With DFT-r2SCAN, we obtain for polar Pca2₁ Hf$_{0.25}$Zr$_{0.75}$O$_2$ containing Sr on 6.25% of cation sites together with compensating O-site vacancies on 3.12% of O sites (stress-free, one Zr$_{23}$Hf$_7$Sr$_2$O$_{62}$ SQS, monodomain, 1 = long axis, 3 = polarization direction with fluorite as the nonpolar reference) (remark: not checked against measurements) an elastic constant C11 of 329 GPa, an elastic constant C22 of 339 GPa, an elastic constant C33 of 348 GPa, an elastic constant C23 of 112 GPa, an elastic constant C13 of 102 GPa and an elastic constant C12 of 126 GPa.
Calculations on wurtzite ZnO with zirconium substituted on 2.08% of cation sites and a compensating cation-vacancy concentration of 2.08% of cation sites (zero pressure, one Zn$_{46}$ZrO$_{48}$ SQS, single-domain state) with DFT (LDA) (remark: not checked against measurements) yield an elastic constant C11 of 207 GPa, an elastic constant C12 of 130 GPa, an elastic constant C13 of 113 GPa, an elastic constant C33 of 214 GPa and an elastic constant C44 of 37 GPa.
With r²SCAN+rVV10, we obtain for polar Pca2₁ ZrO$_2$ containing Nd on 6.25% of cation sites together with compensating O-site vacancies on 1.56% of O sites (biaxially strained (+2%) (111) film, one Zr$_{30}$Nd$_2$O$_{63}$ special quasi-random supercell, monodomain state, direction 1 the long axis and direction 3 the polar axis, with P measured from fluorite) (remark: not checked against measurements) an elastic constant C11 of 274 GPa, an elastic constant C22 of 340 GPa, an elastic constant C33 of 344 GPa, an elastic constant C23 of 104 GPa, an elastic constant C13 of 75 GPa and an elastic constant C12 of 94 GPa.
Calculations on polar orthorhombic (Pca21) ZrO$_2$ with Sr on 6.25% of the cation sites and W on 6.25% of the cation sites (stress-free, one Zr$_{28}$Sr$_2$W$_2$O$_{64}$ SQS, monodomain, 1 = long axis, 3 = polarization direction with fluorite as the nonpolar reference) with DFT-HSE06 (remark: not checked against measurements) yield an elastic constant C11 of 238 GPa, an elastic constant C22 of 341 GPa, an elastic constant C33 of 353 GPa, an elastic constant C23 of 114 GPa, an elastic constant C13 of 69 GPa and an elastic constant C12 of 86 GPa.
Calculations on polar orthorhombic (Pca21) HfO$_2$ with Mg on 6.25% of the cation sites and Nb on 12.5% of the cation sites (stress-free, one Hf$_{26}$Nb$_4$Mg$_2$O$_{64}$ SQS, monodomain, 1 = long axis, 3 = polarization direction with fluorite as the nonpolar reference) with DFT-r2SCAN (remark: not checked against measurements) yield an elastic constant C11 of 324 GPa, an elastic constant C22 of 390 GPa, an elastic constant C33 of 389 GPa, an elastic constant C23 of 122 GPa, an elastic constant C13 of 85 GPa and an elastic constant C12 of 120 GPa.
Calculations on w-GaN:Fe with Fe at 4.17% of cation sites (zero pressure, one Ga$_{46}$Fe$_2$N$_{48}$ SQS, single-domain state) with DFT (LDA) (remark: not checked against measurements) yield an elastic constant C11 of 359 GPa, an elastic constant C12 of 139 GPa, an elastic constant C13 of 104 GPa, an elastic constant C33 of 401 GPa and an elastic constant C44 of 93 GPa.
Calculations on wurtzite Zn$_{0.67}$Mg$_{0.33}$O with gallium substituted on 8.33% of cation sites and a compensating cation-vacancy concentration of 4.17% of cation sites (zero pressure, one Zn$_{26}$Mg$_{16}$Ga$_4$O$_{48}$ SQS, single-domain state) with DFT-PBEsol (remark: not checked against measurements) yield an elastic constant C11 of 184 GPa, an elastic constant C12 of 106 GPa, an elastic constant C13 of 94 GPa, an elastic constant C33 of 144 GPa and an elastic constant C44 of 38 GPa.
Calculations on polar orthorhombic (Pca21) ZrO$_2$ with Si on 3.12% of the cation sites and Sn on 3.12% of the cation sites (stress-free, one Zr$_{30}$SiSnO$_{64}$ SQS, monodomain, 1 = long axis, 3 = polarization direction with fluorite as the nonpolar reference) with DFT (LDA) (remark: not checked against measurements) yield an elastic constant C11 of 346 GPa, an elastic constant C22 of 375 GPa, an elastic constant C33 of 370 GPa, an elastic constant C23 of 131 GPa, an elastic constant C13 of 111 GPa and an elastic constant C12 of 137 GPa.
Calculations on polar orthorhombic (Pca21) HfO2 with Y on 6.25% of the cation sites and compensating vacancies on 1.56% of the O sites, with the dopants filling adjacent cation planes in turn, normal to the polar phase's b axis (stress-free, Hf30Y2O63 cell, single domain, axis 1 the long one and 3 along the polarization as counted from fluorite) with DFT-HSE06 (remark: not checked against measurements) yield an elastic constant C11 of 358 GPa, an elastic constant C22 of 400 GPa, an elastic constant C33 of 395 GPa, an elastic constant C23 of 125 GPa, an elastic constant C13 of 100 GPa and an elastic constant C12 of 136 GPa.
With DFT-HSE06, we obtain for polar orthorhombic (Pca21) ZrO$_2$ with Ca on 6.25% of the cation sites and Ta on 12.5% of the cation sites (stress-free, one Zr$_{26}$Ta$_4$Ca$_2$O$_{64}$ SQS, monodomain, 1 = long axis, 3 = polarization direction with fluorite as the nonpolar reference) (remark: not checked against measurements) an elastic constant C11 of 298 GPa, an elastic constant C22 of 384 GPa, an elastic constant C33 of 384 GPa, an elastic constant C23 of 127 GPa, an elastic constant C13 of 89 GPa and an elastic constant C12 of 115 GPa.
Calculations on wurtzite ZnO with zirconium substituted on 4.17% of cation sites and a compensating cation-vacancy concentration of 4.17% of cation sites (zero pressure, one Zn$_{44}$Zr$_2$O$_{48}$ SQS, single-domain state) with DFT (LDA) (remark: not checked against measurements) yield an elastic constant C11 of 192 GPa, an elastic constant C12 of 120 GPa, an elastic constant C13 of 106 GPa, an elastic constant C33 of 181 GPa and an elastic constant C44 of 35 GPa.
With DFT (LDA), we obtain for polar orthorhombic (Pca21) HfO$_2$ with Sr on 6.25% of the cation sites and Ta on 12.5% of the cation sites (stress-free, one Hf$_{26}$Ta$_4$Sr$_2$O$_{64}$ SQS, monodomain, 1 = long axis, 3 = polarization direction with fluorite as the nonpolar reference) (remark: not checked against measurements) an elastic constant C11 of 380 GPa, an elastic constant C22 of 392 GPa, an elastic constant C33 of 398 GPa, an elastic constant C23 of 140 GPa, an elastic constant C13 of 131 GPa and an elastic constant C12 of 156 GPa.